Hf4CoAg in P4/mmm, (110) surface, 8.9 Å film by r2SCAN meta-GGA (remark: doubtful: it includes the strain energy of another functional's geometry) → surface energy per unit area 2.04 J m-2
YScIrZn in F-43m, #216, (110) surface, thickness t = 4.7 Å by DFT (PBEsol) → surface energy per unit area 1.15 J m-2